First-principles data

According to r2SCAN, C2KO6Yb in C2/c has an energy above hull of 0.0 meV/atom, a cohesive energy of 5.71 eV/atom, a density of 4.35 g/cm³ and a formation energy with spin-orbit coupling of -2.208 eV/atom.